Simulation summary

amorphous In-Ga-Zn oxide (In:Ga:Zn = 3:1:2), O atom (bonded to 1 Ga and 2 Zn; to 2 Ga and 2 Zn without the defect; 3.69 Å from the defect) at interstitial H (charge +1; as a hydroxyl; nearest metals In at 2.5 Å, Zn at 2.5 Å, Zn at 2.5 Å, Ga at 2.7 Å and Ga at 3.0 Å) by LAK on r²SCAN geometries (remark: such values missed their lab check; a learned potential made the glass) → nuclear quadrupole coupling constant C_Q of ¹⁷O -3.32 MHz
amorphous InGaZnO4, O atom (bonded to 2 Ga and 2 Zn; 3.42 Å from the defect) at an O vacancy holding two H (charge +2; as one H on metal and a hydroxyl; the missing O was bonded to 2 Ga and 1 Zn; nearest metals Ga at 2.0 Å, Zn at 2.1 Å, Ga at 2.5 Å, Ga at 3.1 Å and In at 3.4 Å) by DFT-r2SCAN (remark: such values missed their lab check; a learned potential made the glass) → nuclear quadrupole coupling constant C_Q of ¹⁷O 3.23 MHz, electric field gradient asymmetry parameter 0.44
amorphous In-Zn oxide (In:Zn = 5:1), O atom (bonded to 4 In at 2.04 to 2.43 Å), defect-free, quenched sample 1 by LAK on r²SCAN geometries (remark: such values missed their lab check; a learned potential made the glass) → nuclear quadrupole coupling constant C_Q of ¹⁷O 3.11 MHz
a-In–Ga–Zn–O with cation ratio In:Ga:Zn = 4:2:3, O atom (bonded to 3 In and 1 Zn at 2.04 to 2.23 Å), undefected host, quenched structure no. 6 by HSE06 on r²SCAN geometries (remark: such values missed their lab check; a learned potential made the glass) → nuclear quadrupole coupling constant C_Q of ¹⁷O -1.33 MHz
amorphous ternary oxide containing indium and gallium in a mole ratio of 2 to 1, O atom (bonded to 2 In and 1 Ga at 1.94 to 2.14 Å), undefected host, quenched structure no. 1 by r²SCAN with semicore states (remark: such values missed their lab check; a learned potential made the glass) → nuclear quadrupole coupling constant C_Q of ¹⁷O 4.09 MHz
amorphous ternary oxide containing gallium and zinc in a mole ratio of 2 to 1, O atom (bonded to 2 Ga and 1 Zn; 3.22 Å from the defect) at an O vacancy holding one H (charge -1; as H on metal; the missing O was bonded to 2 Ga and 1 Zn; nearest metals Ga at 1.3 Å, Ga at 2.0 Å, Zn at 2.1 Å, Ga at 3.1 Å and Ga at 3.3 Å) by DFT-r2SCAN (remark: such values missed their lab check; a learned potential made the glass; metals trap two of the electrons, and in HSE06 such forms are almost never as stable as charge +1; the sign means little, as η is near 1) → nuclear quadrupole coupling constant C_Q of ¹⁷O -4.62 MHz, electric field gradient asymmetry parameter 0.97
amorphous ternary oxide containing indium and gallium in a mole ratio of 1 to 2, O atom (bonded to 2 In and 1 Ga; 1.64 Å from the defect) at an O vacancy (charge +2; the missing O was bonded to 1 In and 2 Ga; nearest metals Ga at 1.7 Å, Ga at 1.9 Å, In at 2.2 Å, In at 3.2 Å and Ga at 3.5 Å) by DFT-r2SCAN (remark: such values missed their lab check; a learned potential made the glass) → nuclear quadrupole coupling constant C_Q of ¹⁷O 4.90 MHz, electric field gradient asymmetry parameter 0.51
amorphous Ga-Zn oxide (Ga:Zn = 1:2), O atom (bonded to 1 Ga and 3 Zn at 1.85 to 2.07 Å), defect-free, quenched sample 1 by LAK on r²SCAN geometries (remark: such values missed their lab check; a learned potential made the glass) → nuclear quadrupole coupling constant C_Q of ¹⁷O -2.18 MHz
a-In–Ga–Zn–O with cation ratio In:Ga:Zn = 1:2:1, O atom (bonded to 3 Ga; 1.70 Å from the defect) at interstitial H (charge -1; as a hydroxyl; nearest metals Ga at 2.5 Å, Ga at 2.6 Å, Ga at 2.6 Å, Ga at 2.6 Å and In at 2.6 Å) by LAK on r²SCAN geometries (remark: such values missed their lab check; a learned potential made the glass; metals trap two of the electrons, and in HSE06 such forms are almost never as stable as charge +1) → nuclear quadrupole coupling constant C_Q of ¹⁷O -3.88 MHz
a-In–Ga–Zn–O with cation ratio In:Ga:Zn = 1:1:2, O atom (bonded to 1 Ga and 2 Zn; 3.76 Å from the defect) at interstitial H (charge -1; as a hydroxyl; nearest metals Zn at 2.4 Å, Ga at 2.6 Å, Ga at 2.7 Å, Zn at 3.0 Å and Ga at 3.0 Å) by DFT-r2SCAN (remark: such values missed their lab check; a learned potential made the glass; metals trap two of the electrons, and in HSE06 such forms are almost never as stable as charge +1) → nuclear quadrupole coupling constant C_Q of ¹⁷O 4.73 MHz, electric field gradient asymmetry parameter 0.67
a-In–Ga–Zn–O with cation ratio In:Ga:Zn = 5:1:6, O atom (bonded to 1 In, 1 Ga and 2 Zn at 1.91 to 2.22 Å), undefected host, quenched structure no. 1 by LAK on r²SCAN geometries (remark: such values missed their lab check; a learned potential made the glass) → nuclear quadrupole coupling constant C_Q of ¹⁷O 1.85 MHz
amorphous ternary oxide containing indium and gallium in a mole ratio of 3 to 1, O atom (bonded to 4 In; 3.21 Å from the defect) at interstitial H (charge +1; as a hydroxyl; nearest metals In at 2.6 Å, In at 2.7 Å, In at 2.8 Å, Ga at 2.9 Å and In at 3.5 Å) by LAK on r²SCAN geometries (remark: such values missed their lab check; a learned potential made the glass) → nuclear quadrupole coupling constant C_Q of ¹⁷O -2.83 MHz
amorphous ternary oxide containing gallium and zinc in a mole ratio of 1 to 1, O atom (neighbours Ga at 1.85 Å (which has 3 O), Ga at 1.88 Å (4 O), Zn at 1.92 Å (3 O); 2.8 Å from the defect) at an O vacancy (charge 0; the missing O was bonded to 2 Ga and 2 Zn; nearest metals Zn at 1.7 Å, Ga at 1.8 Å, Ga at 1.8 Å, Zn at 2.6 Å and Zn at 3.1 Å) by LAK on r²SCAN geometries (remark: such values missed their lab check; a learned potential made the glass) → nuclear quadrupole coupling constant C_Q of ¹⁷O 5.97 MHz, electric field gradient asymmetry parameter 0.45
Ga2O3 (amorphous), O atom (bonded to 3 Ga; 3.43 Å from the defect) at an O vacancy holding two H (charge +2; as one H on metal and a hydroxyl; the missing O was bonded to 3 Ga; nearest metals Ga at 1.8 Å, Ga at 1.9 Å, Ga at 2.2 Å, Ga at 2.8 Å and Ga at 2.9 Å) by DFT-r2SCAN (remark: such values missed their lab check; a learned potential made the glass) → nuclear quadrupole coupling constant C_Q of ¹⁷O 5.09 MHz, electric field gradient asymmetry parameter 0.50
amorphous ternary oxide containing indium and gallium in a mole ratio of 1 to 5, O atom (bonded to 1 In and 2 Ga; 3.22 Å from the defect) at an O vacancy (charge 0; the missing O was bonded to 1 In and 2 Ga; nearest metals In at 1.5 Å, Ga at 1.8 Å, Ga at 2.5 Å, Ga at 3.4 Å and Ga at 3.7 Å) by DFT-r2SCAN (remark: such values missed their lab check; a learned potential made the glass) → nuclear quadrupole coupling constant C_Q of ¹⁷O 4.70 MHz, electric field gradient asymmetry parameter 0.79
In2O3 (amorphous), O atom (bonded to 4 In at 2.10 to 2.30 Å), undefected host, quenched structure no. 4 by r²SCAN with semicore states (remark: such values missed their lab check; a learned potential made the glass) → nuclear quadrupole coupling constant C_Q of ¹⁷O 2.13 MHz